Within r2SCAN, TaRh3Ga2 (P4/mmm) is found to have an electrons per atom (filled shells, Ta 5d) of 3.8, a band centre from the Fermi level (filled shells, Ta 5d) of -2.63 eV, an electrons per atom (filled shells, Rh 4d) of 8.3, a band centre from the Fermi level (filled shells, Rh 4d) of -3.07 eV, an electrons per atom (filled shells, Ga 4s) of 1.0 and a band centre from the Fermi level (filled shells, Ga 4s) of -8.01 eV.
TlGeBrF2 (P2_1/m) was studied in r2SCAN+rVV10, where its electrons per atom (filled shells, Tl 6s) equals 1.9, its band centre from the valence band top (filled shells, Tl 6s) equals -3.14 eV, its electrons per atom (filled shells, Tl 6p) equals 0.5, its band centre from the valence band top (filled shells, Tl 6p) equals -3.06 eV, its electrons per atom (filled shells, Ge 4s) equals 1.6 and its band centre from the valence band top (filled shells, Ge 4s) equals -4.95 eV.
Within r2SCAN+rVV10, Rb3Y2ScS6 (C2/m) is found to have an electrons per atom (filled shells, Rb 4p) of 6.0, a band centre from the valence band top (filled shells, Rb 4p) of -10.28 eV, an electrons per atom (filled shells, Y 4d) of 1.7, an electrons per atom (filled shells, Sc 3d) of 1.5, an electrons per atom (filled shells, S 3p) of 5.0 and a band centre from the valence band top (filled shells, S 3p) of -1.52 eV.
Within r2SCAN+rVV10, C12H14CuF3O2 (P-1) is found to have an electrons per atom (filled shells, Cu 3d) of 9.5, a band centre from the valence band top (filled shells, Cu 3d) of -1.41 eV, an electrons per atom (filled shells, H 1s) of 0.7, a band centre from the valence band top (filled shells, H 1s) of -5.31 eV, an electrons per atom (filled shells, C 2p) of 2.7 and a band centre from the valence band top (filled shells, C 2p) of -5.06 eV.
Ag3Au4Sn (I4/mmm) was studied in r2SCAN, where its electrons per atom (filled shells, Ag 4d) equals 9.9, its band centre from the Fermi level (filled shells, Ag 4d) equals -4.73 eV, its electrons per atom (filled shells, Au 5d) equals 9.8, its band centre from the Fermi level (filled shells, Au 5d) equals -4.52 eV, its electrons per atom (filled shells, Sn 5s) equals 1.7 and its band centre from the Fermi level (filled shells, Sn 5s) equals -7.42 eV.
Within r2SCAN+rVV10, Ba5CaTe6 (C2/m) is found to have an electrons per atom (filled shells, Ba 5p) of 6.0, a band centre from the valence band top (filled shells, Ba 5p) of -12.57 eV, an electrons per atom (filled shells, Te 5s) of 1.9, a band centre from the valence band top (filled shells, Te 5s) of -9.39 eV, an electrons per atom (filled shells, Te 5p) of 5.4 and a band centre from the valence band top (filled shells, Te 5p) of -1.06 eV.
Within r2SCAN, spurrite Ca5Si2O8(CO3) is found to have an electrons per atom (filled shells, Si 3p) of 0.9, a band centre from the valence band top (filled shells, Si 3p) of -3.63 eV, an electrons per atom (filled shells, C 2p) of 1.4, a band centre from the valence band top (filled shells, C 2p) of -6.48 eV, an electrons per atom (filled shells, O 2p) of 5.2 and a band centre from the valence band top (filled shells, O 2p) of -2.38 eV.
Within r2SCAN, Cs3LaF6 (C2/m) is found to have an electrons per atom (filled shells, F 2p) of 5.7 and a band centre from the valence band top (filled shells, F 2p) of -0.74 eV.
YPt4In4 (P6_3/mmc) was studied in r2SCAN, where its electrons per atom (filled shells, In 5p) equals 2.1 and its band centre from the Fermi level (filled shells, In 5p) equals -3.69 eV.
RbLuZnO3 (Cmcm) was studied in r2SCAN, where its electrons per atom (filled shells, Zn 3d) equals 9.9, its band centre from the valence band top (filled shells, Zn 3d) equals -5.22 eV, its electrons per atom (filled shells, O 2p) equals 5.1 and its band centre from the valence band top (filled shells, O 2p) equals -1.89 eV.
Within r2SCAN, CaLaNi8B2 (P6/mmm) is found to have an electrons per atom (filled shells, La 5d) of 2.6, a band centre from the Fermi level (filled shells, La 5d) of -2.63 eV, an electrons per atom (filled shells, La 4f) of 0.3, a band centre from the Fermi level (filled shells, La 4f) of -1.66 eV, an electrons per atom (filled shells, Ni 3d) of 8.9 and a band centre from the Fermi level (filled shells, Ni 3d) of -1.97 eV.
Ni2GaO2(BO3) ludwigite was studied in r2SCAN+U, where its electrons per atom (filled shells, Ni 3d) equals 8.2, its band centre from the valence band top (filled shells, Ni 3d) equals -2.72 eV, its electrons per atom (filled shells, Ga 4s) equals 0.5, its band centre from the valence band top (filled shells, Ga 4s) equals -6.43 eV, its electrons per atom (filled shells, Ga 4p) equals 0.7 and its band centre from the valence band top (filled shells, Ga 4p) equals -4.77 eV.
Within r2SCAN, BiMgO2F (P21/m) is found to have an electrons per atom (filled shells, Bi 6s) of 1.7, a band centre from the valence band top (filled shells, Bi 6s) of -7.71 eV, an electrons per atom (filled shells, Bi 6p) of 1.4, a band centre from the valence band top (filled shells, Bi 6p) of -2.91 eV, an electrons per atom (filled shells, O 2p) of 5.2 and a band centre from the valence band top (filled shells, O 2p) of -1.88 eV.
Within r2SCAN, Zr6C2O (Pnnm) is found to have an electrons per atom (filled shells, Zr 4d) of 2.9, a band centre from the Fermi level (filled shells, Zr 4d) of -1.94 eV, an electrons per atom (filled shells, C 2p) of 3.3, a band centre from the Fermi level (filled shells, C 2p) of -3.27 eV, an electrons per atom (filled shells, O 2p) of 4.8 and a band centre from the Fermi level (filled shells, O 2p) of -6.88 eV.
Within r2SCAN, Pb4Sn2Sb2O13 (Imm2) is found to have an electrons per atom (filled shells, Pb 6s) of 1.8, a band centre from the valence band top (filled shells, Pb 6s) of -5.42 eV, an electrons per atom (filled shells, Pb 6p) of 1.0, a band centre from the valence band top (filled shells, Pb 6p) of -2.93 eV, an electrons per atom (filled shells, Sn 5s) of 0.6 and a band centre from the valence band top (filled shells, Sn 5s) of -6.58 eV.
Within r2SCAN, CaZn6Ga6 (Immm) is found to have an electrons per atom (filled shells, Zn 3d) of 10, a band centre from the Fermi level (filled shells, Zn 3d) of -8.11 eV, an electrons per atom (filled shells, Ga 4s) of 1.5, a band centre from the Fermi level (filled shells, Ga 4s) of -6.19 eV, an electrons per atom (filled shells, Ga 4p) of 2.7 and a band centre from the Fermi level (filled shells, Ga 4p) of -3.96 eV.